Simulation summary

r²SCAN+rVV10 predicts that Na$_2$LiCuS$_2$ (P$\bar{4}$2m, No. 111) has a density of 2.77 g/cm³, an E$_{hull}$ (compound itself excluded from the hull) of 137 meV per atom and a crystal binding energy relative to isolated atoms of 3.33 eV atom⁻¹.

DFT (r2SCAN) predicts that lithium disilicate (Li$_2$Si$_2$O$_5$) (P2/c, No. 13) has a density of 2.38 g/cm³, an E$_{hull}$ (compound itself excluded from the hull) of -1 meV per atom and a crystal binding energy relative to isolated atoms of 5.80 eV atom⁻¹. Experiment gives Li2Si2O5 (Cc) a density of 2.454 g/cm³.

r²SCAN+U gives TlMn2F6 (I-4m2) a density of 5.30 g/cm³, an E$_{hull}$ (compound itself excluded from the hull) of 35 meV per atom and a density of states at the Fermi level of 0.11 per eV per atom.

r²SCAN+U gives Cs2VF4 (I4/mmm) a density of 4.85 g/cm³ and an E$_{hull}$ (compound itself excluded from the hull) of -16 meV per atom.

r²SCAN+U gives brownmillerite-type Ca$_2$Cr$_2$O$_5$ a density of 3.98 g/cm³.

DFT (r2SCAN) gives dicobalt arsenide (Co$_2$As) (P4/nmm, No. 129) a density of 8.67 g/cm³, an E$_{hull}$ (compound itself excluded from the hull) of 131 meV per atom, a crystal binding energy relative to isolated atoms of 4.11 eV atom⁻¹ and a density of states at the Fermi level of 0.24 per eV per atom. Experimentally, Co2As (phase not stated) has a density of 8.28 g/cm³.

DFT (r2SCAN) predicts that Ta$_2$Mn$_3$Fe (P6$_3$/mmc, No. 194) has a density of 11.87 g/cm³, a crystal binding energy relative to isolated atoms of 5.13 eV atom⁻¹ and a density of states at the Fermi level of 0.723 per eV per atom.

DFT (r2SCAN) predicts that LuMn$_2$Ge$_2$ (I4/mmm, No. 139) has a density of 8.28 g/cm³, an E$_{hull}$ (compound itself excluded from the hull) of -20 meV per atom, a crystal binding energy relative to isolated atoms of 4.21 eV atom⁻¹ and a density of states at the Fermi level of 0.62 per eV per atom.

r²SCAN+rVV10 predicts that GeSbI$_2$ (P$\bar{3}$m1, No. 164) has a density of 5.25 g/cm³, an E$_{hull}$ (compound itself excluded from the hull) of 37 meV per atom and a crystal binding energy relative to isolated atoms of 2.65 eV atom⁻¹.

r²SCAN+rVV10 gives Cu$_2$FeGaS$_4$ (C2, No. 5) a density of 4.37 g/cm³, an E$_{hull}$ (compound itself excluded from the hull) of 1 meV per atom and a crystal binding energy relative to isolated atoms of 4.19 eV atom⁻¹.

r²SCAN+rVV10 gives CsInBr$_4$ (I4$_1$/a, No. 88) a density of 3.93 g/cm³, an E$_{hull}$ (compound itself excluded from the hull) of 47 meV per atom and a crystal binding energy relative to isolated atoms of 2.93 eV atom⁻¹.

DFT (r2SCAN) gives CoFeMo$_2$N$_4$ (P2$_1$/m, No. 11) a density of 7.80 g/cm³, an E$_{hull}$ (compound itself excluded from the hull) of 6 meV per atom, a crystal binding energy relative to isolated atoms of 5.35 eV atom⁻¹ and a density of states at the Fermi level of 0.10 per eV per atom.